DFT results

Compound & Space group & System & Functional & Remark & Result \\
\hline
monoclinic HfO$_{2}$ & - & Ta$_\text{Hf}$ center & DD-RSH-CAM & - & shortest Ta–O separation, defect charge +1 1.93 Å; off-center displacement of Ta (charge state +1) 0.03 Å; shortest Ta–O separation, defect charge 0 2.01 Å; off-center displacement of Ta (charge state 0) 0.03 Å; shortest Ta–O separation, defect charge -1 2.09 Å; off-center displacement of Ta (charge state -1) 0.06 Å \\
amorphous InGaZnO4 (cooled at 3 K/ps) & - & O atom (bonded to 1 In, 1 Ga and 1 Zn; 3.56 Å from the defect) at an O vacancy holding one H (charge -1; as H on metal; the missing O was bonded to 2 In, 1 Ga and 1 Zn; nearest metals In at 1.3 Å, In at 2.1 Å, Ga at 2.3 Å, Zn at 2.7 Å and Ga at 3.4 Å) & DFT-r2SCAN & such values missed their lab check; a learned potential made the glass; metals trap two of the electrons, and in HSE06 such forms are almost never as stable as charge +1 & ¹⁷O quadrupolar coupling constant C_Q 5.12 MHz; asymmetry parameter η of the electric field gradient tensor 0.43 \\
gaseous TiClBr & - & name: bromochlorotitanium & ωB97M-V//ωB97X-D3(BJ) & a ground state's spin is unsure; the ion may have a lower form & ΔE$_{relax}$ (anion, neutral geometry → anion geometry) 0.10 eV \\
Ta6Ga5 & P63/mmc & r2SCAN structure & r²SCAN + SOC + Boltzmann transport with a constant mean free path & not checked against measurements & orbital magnetoresistance with the field perpendicular to the current (three-axis average, field × mean free path = 100 T nm) 2.1 %; orbital magnetoresistance with the field perpendicular to the current (three-axis average, field × mean free path = 1000 T nm) 57 %; longitudinal orbital magnetoresistance Δρ/ρ at Bℓ = 100 T nm, averaged over three axes 0.86 %; longitudinal orbital magnetoresistance Δρ/ρ at Bℓ = 1000 T nm, averaged over three axes 16 % \\
bare Ru(0001) surface & - & tricarbonyl(trimethylenemethane)ruthenium adsorbed on a full inhibitor layer of butylphosphonic acid (bound by BuPO3H2 → PC4H10O3* + ½ H2; 5.7 per nm²), less one molecule per cell,, 1.57 nm² surface unit cell, gas-phase pressure of 10 Pa & transition-state theory on r²SCAN+rVV10 & not checked against measurements; the reference layer relaxed to a lower form; with estimated vibrations & log₁₀ of the equilibrium fractional surface coverage of the undissociated molecule at 250 °C, reactions excluded -9.8 \\
gas-phase reaction Ti(NMe2)3(OMe) → Ti(NMe2)2(OMe) + NMe2 & - & - & a collision-limit estimate on ωB97M-V//PBE0-D3(BJ) & not checked against measurements; unsure, as CCSD(T) disagrees & upper bound on log10(k∞/s⁻¹) at 200 °C -13.7; upper bound on log10(k∞/s⁻¹) at 300 °C -7.8; upper bound on log10(k∞/s⁻¹) at 400 °C -3.7 \\
β-Si3N4(0001) with 6.0 OH and 6.0 NH per nm² & - & MoO2Cl2 adsorbed on a full inhibitor layer of bis(dimethylamino)dimethylsilane (bound by SiMe2(NMe2)2 + H* → SiC4H12N* + C2H7N; 2.0 per nm²), less one molecule per cell,, 1.50 nm² cell, gas at 10 Pa & transition-state theory on HSE06-D3(BJ)//r²SCAN+rVV10 & not checked against measurements; the slab has a lower form; with estimated vibrations & log₁₀ of the equilibrium fractional surface coverage of the undissociated molecule at 400 °C, reactions excluded -5.2 \\
clean AlN(10$\bar{1}$0) surface & - & recoil ejection of N from the surface, outermost surface N, 3-fold coordinated to Al, kicked straight out along the normal, lateral cell area 0.93 nm², 0 K & r²SCAN+rVV10 on r²SCAN geometries & not checked against measurements & ΔE for removal of neutral N to infinity (all atoms frozen) 9.05 eV \\
2H-MoS$_{2}$ & - & Ga$_\text{Mo}$ center & G₀W₀@r²SCAN + r²SCAN+rVV10 relaxation energies & a charge may not be stable; a lower state may be missing; a doubtful quasiparticle; not converged with the cell's size; not checked against measurements & (−2/−3) triple acceptor level above the valence band 1.57 eV \\
NiAl(001)/BaTiO$_{3}$(001)/NiAl(001) capacitor (P4mm film, Ni-terminated electrodes) under short-circuit boundary conditions & - & 17 cation layers, BaO-terminated, CsCl-type NiAl strained to match the film, abrupt interfaces, single domain & RPBE on r²SCAN+rVV10 geometries & the same calculation in HSE06 missed its lab check & Φ$_{n}$ (P pointing away from the interface) 0.59 eV; φ$_{Bn}$ at the interface where P points from the film into the electrode 0.38 eV; hole Schottky barrier height with polarization pointing away from the interface 1.31 eV; hole barrier height for polarization directed toward the interface 1.52 eV \\
clean TiN(100) & - & reaction Mo(MeCp)(CO)2(NO) → Mo(MeCp)(CO)(NO)* + CO* (Mo(MeCp)(CO)2(NO) = dicarbonyl(methylcyclopentadienyl)(nitrosyl)molybdenum), 1.16 nm² supercell & optB88-vdW//r²SCAN+rVV10 & r2SCAN+rVV10 missed its lab check on barriers & reaction barrier from the adsorbed state 1.11 eV; apparent barrier (transition state vs. separated reactants) -1.47 eV \\
one Al atom on free-standing monolayer 1T-ZrS2 with two S vacancies, one in each face and as close as they can be & - & where it lands & r²SCAN+rVV10 & - & Bader charge of Al 0.62 e; shortest Al–S distance d$_{min}$ 2.33 Å; shortest Al–Zr distance d$_{min}$ 2.81 Å \\
gas-phase dissociative electron attachment e⁻ + MoMeF → MoMe + F⁻ & - & - & CCSD(T)//ωB97X-D3(BJ) & not checked against measurements & thermodynamic energy threshold E$_{thr}$ at 0 K 1.81 eV \\
dissociative electron ionisation of an isolated WO$_{2}$Br molecule giving neutral WO$_{2}$, Br⁺ and 2 outgoing electrons & - & - & ωB97M-V//ωB97X-D3(BJ) & not checked against measurements; spin-contaminated & thermodynamic energy threshold E$_{thr}$ at 0 K 15.83 eV \\
the reaction Zn(C2H5)2F* + MoF4* → Mo(C2H5)F4* + Zn(C2H5)F* on Mo(110) & - & - & harmonic transition-state theory on rev-vdW-DF2 & this method missed its lab check on barriers; a bond is so stretched that an adsorbate may be little more than its pieces; the barrier may be far too high, as the path may not begin at the reactant's lowest pose; only an estimate, as no saddle converged & log₁₀(k$_{1}$/s⁻¹), forward step, per site with θ = 1 for each adsorbed reactant, T = 200 °C -0.6; log₁₀(k$_{1}$/s⁻¹), forward step, per site with θ = 1 for each adsorbed reactant, T = 300 °C 1.6; log₁₀(k$_{1}$/s⁻¹), forward step, per site with θ = 1 for each adsorbed reactant, T = 400 °C 3.1 \\
RuO$_{2}$ & P4$_{2}$/mnm, tetragonal & interstitial H (H$_\text{i}$) diffusion, tunneling neglected, along the fastest direction [001] & RPBE + harmonic transition-state theory on rescaled r²SCAN geometries and vibrations & not checked against measurements; run without spin, though r2SCAN would give the crystal moments & log₁₀[D(100 °C)/(m² s⁻¹)] -16.2; log₁₀[D(400 °C)/(m² s⁻¹)] -11.6; log₁₀[D(800 °C)/(m² s⁻¹)] -9.5; Arrhenius activation energy E$_{a}$ of diffusion at 400 °C 0.76 eV; common logarithm of the diffusion frequency factor D₀ in m²/s at 400 °C -5.9 \\
amorphous SiO2 with 4.1 OH per nm² & - & etch step (*O)SiF3 + HF(g) + HF(g) → *OH + HF(g) + SiF4(g) (HF breaking the last Si-O back bond, with a second HF as the proton's relay; once the site has reacted with 2 HF), at a site where one Si atom starts bonded to F at 1.57, F at 1.57, F at 1.57, O at 1.59 Å, 1.45 nm² cell & r²SCAN+rVV10 & one patch of a glass that a learned potential made; one site of one small amorphous model; the surface is metastable, as it has a lower form & product-state length of the new O-H bond 0.96 Å \\
dissociation of adsorbed C$_{2}$H$_{5}$ into adsorbed CH$_{3}$CH and H on Ir(111) & - & - & harmonic transition-state theory on optB88-vdW//rev-vdW-DF2 & the same calculation in rev-vdW-DF2 missed its lab check on barriers & 200 °C forward rate constant, log10(k/s⁻¹) 9.0; 300 °C forward rate constant, log10(k/s⁻¹) 9.6; 400 °C forward rate constant, log10(k/s⁻¹) 10.1; log₁₀(k_−1/s⁻¹), reverse step, per site with θ = 1 for each reacting adsorbate, T = 300 °C 8.2 \\
amorphous oxide with a metal composition of In:Ga:Zn = 2:3:1 & - & O atom (bonded to 2 In, 1 Ga and 1 Zn; 3.27 Å from the defect) at an O vacancy (charge 0; the missing O was bonded to 1 In, 1 Ga and 1 Zn; nearest metals Ga at 1.4 Å, Zn at 2.0 Å, In at 2.0 Å, In at 3.3 Å and Zn at 3.4 Å) & HSE06 on r²SCAN geometries & such values missed their lab check; a learned potential made the glass & ¹⁷O quadrupolar coupling constant C_Q -3.35 MHz \\
SiO$_{2}$ on (111) silicon & - & Si atom (bonded to 1 H at 1.50 Å, 1 O at 1.75 Å and 3 Si at 2.35 to 2.54 Å; bonded to the added H; 0.4 Å into the Si from the interface) at interstitial H (charge -1; 0.6 Å into the amorphous SiO2 from the interface) in a stack & PBEsol ΔSCF on HSE06 geometries & atoms' shifts narrowly missed their lab check; one small model of the interface; the frozen core made Si's shifts 12% too large in test molecules & Si 2p core-level binding-energy shift ΔE$_{B}$ from the average peak position inside the pristine silicon 0.04 eV; initial-state Si 2p CLS vs. the mean line of the defect-free Si interior -0.31 eV; Si 2p BE shift due to core-hole screening, relative to the mean line inside the Si in the absence of the defect 0.35 eV \\
zinc-blende GaP & F$\bar{4}$3m, cubic & Sb$_\text{P}$ center & DD-RSH-CAM & this charge state isn't settled & shortest Sb–Ga separation, defect charge +1 2.55 Å; off-center displacement of Sb (charge state +1) 0.02 Å \\
amorphous oxide with a metal composition of In:Ga:Zn = 2:1:1 & - & O atom (bonded to 2 In and 1 Ga; 3.18 Å from the defect) at an O vacancy holding one H (charge +1; as H on metal; the missing O was bonded to 2 In and 2 Zn; nearest metals Zn at 1.8 Å, Zn at 2.0 Å, In at 2.3 Å, In at 2.6 Å and Ga at 3.4 Å) & DFT-r2SCAN & not checked against measurements; a learned potential made the glass; without the cell's charged background, about 0.2 eV higher per unit of positive charge; with the core hole its sign may differ & initial-state contribution to the O 1s binding energy shift from the average over O atoms in the defect-free film -0.03 eV; defect-induced initial-state shift in the O 1s binding energy of the same atom 0.23 eV \\
ordered Ga$_{0.125}$Al$_{0.875}$N & Cm, monoclinic & Cr$_\text{Al}$ center, ordered-alloy cell, site 4b, N coordination number 4, mean interatomic distance to these N atoms 1.89 Å & r²SCAN with HSE06 band edges & less sure for a partly filled d or f shell; a charge may not be stable; the host's gap may be too narrow; this method missed its lab check & (−1/−2) double acceptor level above the valence band 5.07 eV; (−1/−2) double acceptor level below the conduction band 0.16 eV \\
Gd-doped wurtzite AlN with Gd on 25% of cation sites & - & no applied stress, one SQS realization with cell contents Al$_{36}$Gd$_{12}$N$_{48}$ & DFT-PBEsol & - & open-circuit LA velocity along c, v$_{L}$^D 7.43 km/s \\
F atom adsorbed on bare RuAl(110) & - & surface concentration 1.00E14 cm-2 & RPBE & the same calculation in r2SCAN+rVV10 missed its lab check & adsorption energy, negative when adsorption is favourable -4.26 eV; adsorption energy relative to ½ F$_{2}$ -3.27 eV \\
Al$_{2}$Mg & I4$_{1}$/amd, tetragonal & geometry optimized at the r²SCAN level & LAK + Boltzmann transport with a constant relaxation time & the same calculation in r2SCAN missed its lab check on Hall coefficients for a constant mean free path & ordinary R$_{H}$ (B ∥ a, B → 0, 295 K) 0.064 ×10⁻¹⁰ m³/C; weak-field ordinary Hall constant at 295 K for a c-axis field (positive if hole-like) -0.091 ×10⁻¹⁰ m³/C; directional mean of the ordinary Hall coefficient for ω$_{cτ}$ ≪ 1 at 295 K (R$_{H}$ < 0 for electrons) 0.012 ×10⁻¹⁰ m³/C \\
gaseous InCl2(NH3)⁻ & - & singlet, anion of: amminedichloroindium & ωB97X-D3(BJ) & - & distance from central In to ligand Cl 2.616 Å; R_In–N 2.725 Å; angle between two In–Cl bonds 97 °; Cl-In-N bond angle 75 ° \\
bare W(110) surface & - & reaction MoCl5 → MoCl4* + Cl* at a full inhibitor layer of 1-hexyne (bound by BuCCH → C6H9* + ½ H2; 5.4 per nm²), 1.48 nm² supercell & rev-vdW-DF2//r²SCAN+rVV10 & not checked against measurements; an unconfirmed saddle; the top may be a constrained point on the way into the layer & apparent barrier (transition state vs. separated reactants) 0.82 eV; transition-state energy difference between the inhibited and uninhibited surfaces (inhibited − uninhibited, each at its best site) 6.96 eV \\
an isolated pair of neutral B and O atoms & - & lowest electronic state found, the interaction energy over the bare nuclei's repulsion & scalar-relativistic r²SCAN & not checked against measurements & screening function at an interatomic distance of 0.6 Å 0.0699; screening function at an interatomic distance of 0.7 Å 0.0369; screening function at an interatomic distance of 0.8 Å 0.0141; screening function at an interatomic distance of 0.9 Å -0.000877; screening function at an interatomic distance of 1 Å -0.0102 \\
ScF$_{3}$ (bulk) & Pm-3m & etch reaction ScF3(s) + 3 H(Me2amd)(g) → Sc(Me2amd)3(g) + 3 HF(g) (Me2amd = N,N'-dimethylacetamidinate) & rev-vdW-DF2//r²SCAN+rVV10 & only r2SCAN+rVV10 has a lab check's verdict & overall reaction energy per atom removed 4.44 eV \\
ZrF$_{4}$ + SiH$_{3}$N(CH$_{3}$)$_{2}$ → Zr(N(CH$_{3}$)$_{2}$)F$_{3}$ + SiH$_{3}$F (ligand exchange, gas phase) & - & - & collision-limit rate theory on ωB97M-V//ωB97X-D3(BJ) & not checked against measurements; no saddle was found, and the real rate may be far lower; a second search found a slower path, over a saddle & log10 per-collision reaction probability (upper bound, 100 °C, high-pressure limit) -3.1; log10 per-collision reaction probability (upper bound, 200 °C, high-pressure limit) -2.4; log10 per-collision reaction probability (upper bound, 300 °C, high-pressure limit) -2.0; log10 per-collision reaction probability (upper bound, 400 °C, high-pressure limit) -1.7 \\
CdS & F-43m & extrinsic stacking fault on (111) & HSE06 on r²SCAN geometries & not checked against measurements & planar fault energy -11.4 mJ/m² \\